DFT results

r2SCAN predicts that a Rh atom occupying a Si lattice site in β-trisilicon tetranitride (overall spin moment 3 μB when the defect charge is -2, 2 μB when it is -3, metastable arrangement when it is -3) (remark: one charge is never the lowest (negative U)) has a mass-weighted displacement ΔQ between charge states -2 and -3 of 6.34 amu^½ Å and a largest single-atom relaxation between charge states -2 and -3 of 0.73 Å.

DD-r2SCAN predicts that a C vacancy paired with a Ti atom occupying a Si lattice site in 4H-carborundum (hexagonal C site plus cubic (k) Si site, M(q = -1) = 1 μ_B, M(q = -2) = 0 μ_B) has a mass-weighted displacement ΔQ between charge states -1 and -2 of 1.10 amu^½ Å and a largest single-atom relaxation between charge states -1 and -2 of 0.10 Å.

HSE06 predicts that La on Hf's site in monoclinic HfO2 [P21/c] (net spin 2 μB at charge +1 and 1 μB at charge 0) (remark: the same atoms are lower as another defect) has a mass-weighted displacement ΔQ between charge states +1 and 0 of 2.97 amu^½ Å and a largest single-atom relaxation between charge states +1 and 0 of 0.35 Å.

HSE06 predicts that K on Ga's site in wurtzite GaN [P63mc] (net spin 1 μB at charge +1 and 2 μB at charge 0) (remark: the spin is unsure; may be a broken-symmetry spin state) has a mass-weighted displacement ΔQ between charge states +1 and 0 of 2.03 amu^½ Å and a largest single-atom relaxation between charge states +1 and 0 of 0.15 Å.

r2SCAN predicts that an O vacancy in hexagonal lanthanum sesquioxide [No. 164] (on O bonded to 4 La at 2.39 Å on average, magnetization 1 μB per cell at charge -1 and 2 μB per cell at charge -2, not the lowest-energy form at charge -1) (remark: one charge is never the lowest (negative U); the spin is unsure) has a mass-weighted displacement ΔQ between charge states -1 and -2 of 2.57 amu^½ Å and a largest single-atom relaxation between charge states -1 and -2 of 0.17 Å.

DD-r2SCAN gives a Fe atom occupying an Al lattice site in alpha-aluminum(III) oxide (total magnetization (μB): 5 for q = 0, 4 for q = -1) a mass-weighted displacement ΔQ between charge states 0 and -1 of 1.11 amu^½ Å and a largest single-atom relaxation between charge states 0 and -1 of 0.10 Å.

HISS predicts that a P atom occupying an O lattice site in InGaZnO4 (indium gallium zinc oxide) [No. 10] (cations ordered, O site, first shell of 3 In + 1 Zn with mean distance 2.12 Å, m_tot = 0 μB at q = +7 and 1 μB at q = +6, metastable (not lowest-energy) state at q = +6) (remark: it has rearranged away from the named sites; one charge is never the lowest (negative U); an unsure charge correction) has a mass-weighted displacement ΔQ between charge states +7 and +6 of 5.56 amu^½ Å and a largest single-atom relaxation between charge states +7 and +6 of 0.45 Å.

HSE06 gives O-vacancy defect near the interface between Al2O3 and Si(001) (in amorphous Al2O3, 4.3 Å from interface 1 (Al2O3 on the top Si(001) surface), site bonded to 3 Al) (remark: one site in one model; one charge is only metastable; includes a wider rearrangement of the stack; not converged with the cell's size; a lower structure may be missing; this method missed its lab check; includes rebonding) a mass-weighted displacement ΔQ between charge states +2 and 0 of 18.0 amu^½ Å.

HSE06 predicts that interstitial H near the interface of nitrided SiO2 on 4H-SiC(11-20) (5.5 Å deep in the amorphous SiO2 measured from interface #1, number of bonds: 1 to O for charge +1 e, 1 to Si for charge -1 e) (remark: one site in one model; its depth differs with its charge; this method missed its lab check; includes rebonding) has a mass-weighted displacement ΔQ between charge states +1 and -1 of 7.7 amu^½ Å.

r2SCAN gives interstitial N in alpha-quartz silicon(IV) oxide (total magnetization (μB): 0 for q = +1, 1 for q = 0) a mass-weighted displacement ΔQ between charge states +1 and 0 of 1.84 amu^½ Å and a largest single-atom relaxation between charge states +1 and 0 of 0.16 Å.

HSE06 predicts that interstitial Tc in diamond cubic Si [Fd-3m] (net spin 0 μB at charge +1 and 1 μB at charge 0) has a mass-weighted displacement ΔQ between charge states +1 and 0 of 0.41 amu^½ Å and a largest single-atom relaxation between charge states +1 and 0 of 0.01 Å.

r2SCAN gives Pt on Ga's site in beta-Ga2O3 [C2/m] (on the Ga site with 6 O neighbours at a mean 2.00 Å, net spin 1 μB at charge 0 and 0 μB at charge -1) (remark: one charge would lose its carrier to a band) a mass-weighted displacement ΔQ between charge states 0 and -1 of 3.05 amu^½ Å and a largest single-atom relaxation between charge states 0 and -1 of 0.46 Å.